Calculated properties

AlGaSb2 (space group P-4m2), hafnium on the gallium site, an ordered alloy
functional: DD-RSH-CAM
shortest Hf–Sb separation, defect charge +1: 2.78 angstrom
displacement of Hf from the lattice site in charge state +1: 0.05 angstrom
shortest Hf–Sb separation, defect charge 0: 2.78 angstrom
displacement of Hf from the lattice site in charge state 0: 0.04 angstrom